NHNH adsorbate on Ru(10-15) by rev-vdW-DF2 (remark: this method missed its lab check) -> energy of adsorption (negative = exothermic) -3.19 eV, E_f (vs. NH3(g), H2(g)) 0.05 eV
the aqueous cleavage of the Si-O bond of Si(OSiH3)(CH3)2-OSiH3 (a cluster model of a low-k organosilicate) by F⁻, 3 further explicit waters, etchant at 1 mol/L, direct path with no adduct by ωB97M-V/C-PCM//B3LYP-D4 (remark: this method missed its lab check; a lower path may exist) -> Gibbs energy of activation at 25 °C taken as the largest increase from the reactants or any preceding minimum 131.3 kJ/mol, common logarithm of the transition-state theory (TST) rate per bond per second in 1 molar etchant at 25 °C -10.2
SbI3 adsorbed on bare Cu(111), coverage 1.14 per nm², reacted: split into Sb (on Cu) and 3 × I (on Cu), 3 I-Sb bonds opened by rev-vdW-DF2 (remark: the same calculation in r2SCAN+rVV10 missed its lab check) -> reactive adsorption energy relative to the gas-phase molecule (negative = exothermic) -4.36 eV
amorphous In-Zn oxide (In:Zn = 5:1), metal atom (of those within 4 Å) whose 1s level changes most at interstitial H (charge +1) by r2SCAN (remark: such values missed their lab check, which had only other elements; a learned potential made the glass) -> ¹¹⁵In C_Q magnitude (mean of 5 In sites) 237 MHz, minimum magnitude of the ¹¹⁵In quadrupolar coupling constant C_Q over 5 In sites 132 MHz, ¹¹⁵In quadrupole coupling e²qQ/h (C_Q), largest magnitude among 5 sites occupied by In 313 MHz, ¹¹⁵In C_Q magnitude std. dev. (1σ, 5 In sites) 74 MHz
a 5-layer stack of BN in Ab Bc Cb Bc Ab stacking, sites lettered from the bottom, anions in capitals by LDA (remark: not checked against measurements) -> average electrostatic potential at the atoms of layer 2 relative to those of layer 1 (layers numbered from the bottom) 161.1 mV, average electrostatic potential at the atoms of layer 3 relative to those of layer 2 (layers numbered from the bottom) 4.1 mV, average electrostatic potential at the atoms of layer 4 relative to those of layer 3 (layers numbered from the bottom) -4.1 mV, average electrostatic potential at the atoms of layer 5 relative to those of layer 4 (layers numbered from the bottom) -161.1 mV
wurtzite Al0.75Sc0.25N with Y on 8.33% of the cation sites, (0001) film at -1% biaxial strain, one quasi-random Al32Sc12Y4N48 cell, single domain by LDA (remark: not checked against measurements) -> piezoelectric modulus e33 2.36 C/m2, piezoelectric modulus e31 -0.81 C/m2, piezoelectric modulus e15 -0.40 C/m2, e31,f piezoelectric coefficient of a substrate-clamped film -2.22 C/m2
Ru(0001), with a quarter layer of O in hcp hollows (2×2) versus amorphous SiO2 with 4.1 OH per nm², initial uptake of MoOCl4 with no inhibitor, partial pressure of the precursor: 10 Pa by transition-state theory on optB88-vdW//r2SCAN+rVV10 (no better than guessing on published processes) (remark: r2SCAN+rVV10 missed its lab check on sticking probabilities; first steps on ideal surfaces, not a film's selectivity; one patch of a glass that a learned potential made; the slab has a lower form; this approach missed its lab check on selectivity; uptake on O-covered Ru may be too high) -> log10 of the uptake rate on O-covered Ru over that on SiO2 (250 °C) 1.1, log10 of the uptake rate on O-covered Ru over that on SiO2 (400 °C) 1.9, log10 of the uptake rate on O-covered Ru over that on SiO2 (550 °C) 2.4
gaseous Si(SiCl3)Cl2⁺, singlet, cation of: dichloro(trichlorosilyl)silicon by ωB97X-D3(BJ) -> Hirshfeld charge on the central silicon 0.48 e, Hirshfeld charge on the trichlorosilyl ligand 0.35 e, Hirshfeld charge on each terminal Cl atom bonded to the central Si 0.09 e
GaInO4Zn (P2/m), substitutional Zr impurity at the Ga site, Ga and Zn ordered in rows, charge +1, atom: O with 1 Ga at 1.89 Å, 2 Zn at 2.03 to 2.04 Å and 1 Zr at 2.21 Å, 2.2 Å from the defect by r2SCAN ΔSCF (remark: such values missed their lab check) -> ΔE_B(O 1s) relative to the same site in the perfect lattice 0.73 eV, O 1s core-level shift with respect to the site-averaged pristine bulk value 0.81 eV, initial-state contribution to the O 1s core-level shift relative to the same site in the perfect crystal 0.72 eV, screening contribution to the O 1s binding-energy shift with respect to the corresponding site in the pristine crystal 0.01 eV
Ni2Si (Pnma), substitutional Co impurity at the Ni site, Ni site, Wyckoff 4c, nearest neighbor Si, d_NN = 2.32 Å by LAK + defect scattering theory (remark: not checked against measurements) -> direction-averaged residual resistivity per atomic percent in the dilute limit 5.68 μΩ cm per at.%
the gas-phase dissociative ionization e⁻ + PO(OH) → PO + OH⁺ + 2 e⁻ by r2SCAN-D4//ωB97X-D3(BJ) (remark: not checked against measurements) -> reaction threshold energy from thermochemistry at 0 K 17.64 eV
amorphous In-Ga-Zn oxide (In:Ga:Zn = 1:3:2), Ga atom (neighbours O at 1.86, 1.87, 1.91, 1.92 and 2.10 Å; nearest metal Ga at 2.80 Å; 2.49 Å from the defect) at interstitial H (charge +1; as a hydroxyl; nearest metals Ga at 2.5 Å, In at 2.6 Å, Zn at 2.7 Å, Ga at 2.9 Å and Ga at 3.3 Å) by r2SCAN (remark: such values missed their lab check; a learned potential made the glass) -> C_Q (e²qQ/h) of ⁷¹Ga 5.6 MHz, asymmetry η_Q of the quadrupole coupling tensor 0.60